Q: What does r2SCAN+rVV10 give for one Cu atom adsorbed on clean p(2×2)-reconstructed Si(100) with asymmetric dimers (remark: the adatom is metastable, as it's lower once it enters or rearranges the surface)?
A: The distance to the nearest Si atom (at its lowest site) is 2.24 Å, the height above the clean surface's outermost atom (at its lowest site) is 0.87 Å, the Bader charge (at its lowest site) is -0.04 e and the magnitude of its Hirshfeld spin moment (at its lowest site) is 0.02 μB.